Q: What does HSE06 hybrid DFT give for the (100) surface of MgSnFeF6 in C2 (10.5 Å film)?
A: The maximum local spin moment is 3.556 Bohr magnetons.

Q: What does r2SCAN meta-GGA give for Nb5Pt in P-1?
A: The DOS near E_F (about ±0.4 eV) is 0.773 states/eV per atom, the modulus of rigidity (Hill average) is 61.92 GPa, the VRH Young's modulus is 168.3 GPa, the VRH Poisson's ratio is 0.359, the longitudinal wave velocity of the polycrystalline aggregate is 5.199 km s⁻¹ and the isotropic aggregate V_S is 2.437 km s⁻¹.

Task: estimate the r2SCAN+D3(BJ)-ATM result for a neutral vacancy on the Zr sublattice in Zr4ZnGa in P4/mcc (24-atom cell, from the pure elements) (remark: doubtful: it includes the strain energy of another functional's geometry).
Answer: formation enthalpy 3.48 eV

Task: estimate the HSE06 hybrid DFT result for a neutral vacancy on the Br sublattice in CsSrSbBr6 in P312 (27-atom cell, from the pure elements) (remark: doubtful: it includes the strain energy of another functional's geometry).
Answer: formation enthalpy 2.41 eV

Q: What does r2SCAN meta-GGA give for a neutral Mo-on-Hf antisite in Ba2HfMoO6 in Fm-3m (40-atom cell) (remark: doubtful)?
A: The DOS near E_F (about ±0.4 eV) is 0.350 states/eV per atom, the spin polarization near the Fermi level is 51.29 %, the net spin magnetic moment per cell is 5.864 Bohr magnetons and the maximum local spin moment is 1.205 Bohr magnetons.

Task: estimate the r2SCAN meta-GGA result for the (100) surface of Ag2CuSbTe4 in I-42m (12.4 Å film).
Answer: avg. NN distance r_NN 2.658 angstrom, extent of the slab's atomic coordinates along the surface normal 12.44 angstrom and shortest nearest-neighbor distance 2.562 angstrom

Task: estimate the DFT-LDA result for a neutral Nb-on-Ta antisite (site 3 of 3) in TiTa3Nb2C3 in P3m1 (36-atom cell).
Answer: DOS near E_F (about ±0.4 eV) 0.557 states/eV per atom

Task: estimate the TASK result for VMoPt14 in P4/mmm.
Answer: DOS near E_F (about ±0.4 eV) 0.944 states/eV per atom, spin polarization near the Fermi level 18.00 % and maximum local spin moment 1.869 Bohr magnetons

Q: What does r2SCAN+rVV10 give for Bi substituting for Pb (site 2 of 2) in PbO in P63mc (1 in 16)?
A: The a-axis lattice constant is 3.983 angstrom, the c is 12.10 angstrom, the average of the 4 shortest interatomic distances from the doping site is 2.199 angstrom and the ΔV/V (per-atom volumes) is -0.743 %.

Task: estimate the r2SCAN+D3(BJ)-ATM result for neutral H at an interstitial site in ordered YPt2Ge1.5Si0.5 in P-4m2 (30-atom cell).
Answer: DOS near E_F (about ±0.4 eV) 0.357 states/eV per atom

Q: What does TM give for the (110) surface of CuAlGe in F-43m (4.1 Å film) (remark: doubtful: it includes the strain energy of another functional's geometry)?
A: The specific surface energy is 1.23 J/m².

Q: What does HSE06 hybrid DFT give for HfNi4Au in F-43m?
A: The DOS near E_F (about ±0.4 eV) is 0.432 states/eV per atom.

Q: What does LAK give for a neutral vacancy on the Ge sublattice (site 1 of 2) in Si4CGe3 in P-4m2 (64-atom cell, from the pure elements) (remark: doubtful: it includes the strain energy of another functional's geometry)?
A: The formation enthalpy is 1.76 eV.

Task: estimate the DFT (PBEsol) result for a neutral Co-on-Ir antisite (next to 1 Co, 8 Ir and 3 Ni) in Ir6CoNi in C2/m (32-atom cell).
Answer: DOS near E_F (about ±0.4 eV) 1.200 states/eV per atom, spin polarization near the Fermi level -4.08 %, net spin magnetic moment per cell 6.909 Bohr magnetons and maximum local spin moment 1.250 Bohr magnetons

Q: What does DFT (PBEsol) give for ordered Al0.75In0.25S in Pm?
A: The theoretical VBM–CBM gap is 1.69 eV.

Task: estimate the r2SCAN meta-GGA result for Sn2GeSeTe2 in P3m1.
Answer: a-axis lattice constant 4.298 angstrom and c 22.28 angstrom

Task: estimate the HSE06 hybrid DFT result for BaMg2P2O8 in P-3.
Answer: cell volume per atom 15.3 Å³/atom

Q: What does r2SCAN meta-GGA give for YNi4Sb2 in P42/mnm?
A: The a-axis lattice constant is 7.496 angstrom, the c is 4.009 angstrom, the density ρ is 8.364 g cm⁻³, the avg. NN distance r_NN is 2.568 angstrom and the shortest nearest-neighbor distance is 2.480 angstrom.

Task: estimate the DFT-LDA result for Sr3Ta2O8 in R-3m.
Answer: cell volume per atom 14.9 Å³/atom

Task: estimate the DFT (PBEsol) result for the (010) surface of YZr5N6 in C2/m (14.6 Å film).
Answer: work function Φ 2.80 eV

Task: estimate the DFT (PBEsol) result for Ti3CrCN3 in R3m.
Answer: DOS near E_F (about ±0.4 eV) 0.382 states/eV per atom, spin polarization near the Fermi level 3.75 % and maximum local spin moment 1.989 Bohr magnetons

Q: What does PBEsol+DMFT give for B2 NiMn in Pm-3m?
A: The maximum dynamically screened moment of a d shell in the paramagnetic state is 3.637 Bohr magnetons and the maximum equal-time d-shell moment is 3.770 Bohr magnetons.

Task: estimate the HSE06 hybrid DFT result for the (100) surface of Sc2RuZn4 in P4/nmm (13.4 Å film) (remark: doubtful: it includes the strain energy of another functional's geometry).
Answer: specific surface energy 1.46 J/m²

Task: estimate the DFT (PBEsol) result for substitutional Sn on the Ga site in CuGaBr4 in I-4 (12.5% Sn).
Answer: net spin magnetic moment per cell 1 Bohr magnetons and maximum local spin moment 0.148 Bohr magnetons

Task: estimate the r2SCAN+rVV10 result for Ge4Sb2Te5Se in Pm.
Answer: density ρ 5.870 g cm⁻³, avg. NN distance r_NN 2.693 angstrom, a-axis lattice constant 8.591 angstrom, length of lattice vector b 3.948 angstrom, c 10.43 angstrom and β (conventional cell) 90.67 deg

Task: estimate the DFT (PBEsol) result for Se substituting for Br in NbOCl2Br in C2 (1 in 6).
Answer: net spin magnetic moment per cell 1 Bohr magnetons and maximum local spin moment 0.915 Bohr magnetons

Q: What does DFT (PBEsol) give for substitutional Fe on the vanadium site in vanadium(II) selenide in Cmcm (1 in 16)?
A: The net spin magnetic moment per cell is 0.939 Bohr magnetons and the maximum local spin moment is 2.808 Bohr magnetons.

Task: estimate the HSE06 hybrid DFT result for Cd substituting for Al (site 3 of 3) in Sc6InAl5 in C2/m (1 in 10) (remark: doubtful: it includes the strain energy of another functional's geometry).
Answer: substitution energy E_sub 0.32 eV

Q: What does SevenNet-l3i5 (machine-learned potential) give for Ag4Au4Sn in Imm2?
A: The isotropic aggregate V_S is 0.901 km s⁻¹ and the θ_D^el is 115.1 K.

Q: What does r2SCAN+D3(BJ) give for a neutral La vacancy in a sheet of LaH2Cl (72-atom cell, from the pure elements) (remark: doubtful: the cell's symmetry or starting geometry may have kept it from a lower structure)?
A: The formation enthalpy is 9.77 eV.

Q: What does HSE06 hybrid DFT give for the (0001) surface of Cu2Sn3 in P63/mmc (18.8 Å film)?
A: The theoretical VBM–CBM gap is 0.00 eV.

Q: What does r2SCAN meta-GGA give for Cs2HgTe2 in Ibam (remark: doubtful)?
A: The hole effective mass m_h* harmonically averaged over directions is 1.299 m0.